Simulation summary

Formula  System  Theory  Remark  Result
amorphous In-Ga-Zn-O (In:Ga:Zn = 3:1:2)  O vacancy holding two H (charge +2)  DFT (r2SCAN)  not checked against measurements; a learned potential made the glass; without the cell's charged background, about 0.2 eV higher per unit of positive charge; with the core hole its sign may differ; some sites include a lasting rearrangement of the glass  initial-state O 1s binding-energy shift (averaged over the O other than a hydroxyl's within 4 Å of the defect, relative to the same atoms without it, mean over 5 sites) 0.12 eV; initial-state O 1s binding-energy shift (averaged over the O other than a hydroxyl's within 4 Å of the defect, relative to the same atoms without it, lowest of 5 sites) -0.05 eV; initial-state O 1s binding-energy shift (averaged over the O other than a hydroxyl's within 4 Å of the defect, relative to the same atoms without it, highest of 5 sites) 0.19 eV
single Cu adatom on 1 ML pseudomorphic Ag/Pt(111)  -  transition-state theory on RPBE with PBEsol's prefactor  not checked against measurements; the added element's arrangement is assumed; only a scale, as the barrier is under 3 kT  rate per path of hopping in the easiest direction (25 °C) 2.1e+11 s⁻¹; rate per path of hopping in the easiest direction (100 °C) 3.3e+11 s⁻¹; rate per path of hopping in the easiest direction (250 °C) 5.5e+11 s⁻¹; rate per path of hopping in the easiest direction (400 °C) 7.4e+11 s⁻¹
Ta(CH3)NCl2 adsorbed on N-terminated ε-TaN(10-11)  -  rev-vdW-DF2  this method missed its lab check  formation energy (against Ta(s), CH4(g), HCl(g), NH3(g) and H2(g)) -5.19 eV
CoCp(CO)2 adsorbed on bare α-quartz SiO2(0001), closed by siloxane bridges  coverage 0.70 per nm², intact  r2SCAN+rVV10  -  deformation energy of the surface 0.01 eV; deformation energy of the adsorbate 0.00 eV; interaction energy of the deformed adsorbate and surface -0.52 eV; nonlocal dispersion term of the adsorption energy -0.35 eV
loss of one O atom from adsorbed CO2 to the surface, forming CO* and O*, on Si-terminated Mo5Si3(110)  -  rev-vdW-DF2  -  O-C distance in the transition state (breaking bond) 2.96 Å; magnitude of the transition state's imaginary frequency (rigid slab) 68 cm-1; net Bader charge on the adsorbate in the transition state -1.52 e; zero-point correction to the forward barrier -0.06 eV
β-silicon nitride  Be at the Si position (BeSi), direction-averaged, q = -2, n_def = 1e20 cm⁻³, carrier-phonon scattering not included  HSE06 (partly with r2SCAN force constants) + T-matrix and Boltzmann transport  the same calculation in r2SCAN missed its lab check on dopants that give free carriers; the defect's scattering is probably a little low; the change in the bonds probably reaches beyond the atoms calculated; this method makes the pure crystal's conductivity far too high  lattice thermal conductivity at 300 K (with only the defect's force-constant change) 145 W/(m K)
electron-impact cracking of Sc(OH)2 gas to Sc(OH)⁺ + OH + 2e⁻  -  B2GP-PLYP-D3(BJ)//ωB97X-D3(BJ)  not checked against measurements  thermochemical threshold energy at 0 K 11.51 eV
bare Si0.5Ge0.5(100) in the p(2×2) buckled-dimer reconstruction  reaction SiHCl3 → SiHCl2* + Cl*, cell footprint 1.22 nm², gas pressure set to 10 Pa  transition-state theory on HSE06-D3(BJ)//r2SCAN+rVV10  r2SCAN+rVV10 missed its lab check on sticking probabilities; a lower path may exist; one random arrangement of the alloy  Arrhenius activation energy of the reaction from the adsorbed state (250 °C) 0.36 eV; log10 of the rate constant of the reaction from the adsorbed state in s⁻¹ (250 °C) 8.4; log10 of the reverse rate constant in s⁻¹ (250 °C) -7.2; log10 of the reaction probability per collision (250 °C) -2.2